{"formula": "amorphous In-Ga-Zn oxide (In:Ga:Zn = 4:2:3)", "case": "O atom (neighbours Ga at 1.89 Å (which has 5 O), In at 2.08 Å (6 O), In at 2.12 Å (6 O); 2.73 Å from the defect) at interstitial H (charge -1; as H on metal; nearest metals In at 1.7 Å, In at 2.4 Å, In at 3.1 Å, Zn at 3.3 Å and Zn at 3.6 Å)", "xc": "r2SCAN", "remark": "such values missed their lab check; a learned potential made the glass; usually not the lowest form at this charge", "¹⁷O QCC (C_Q) [MHz]": 3.39, "EFG asymmetry parameter η": 0.66}
{"formula": "reaction SiH3I* → SiH2I* + H* on Si-terminated ZrSi2(021) (axes c < a < b)", "xc": "rev-vdW-DF2", "remark": "this method missed its lab check", "Ea from the adsorbed reactant [eV]": 0.22, "transition-state energy referenced to the vapor-phase reactant [eV]": -0.36}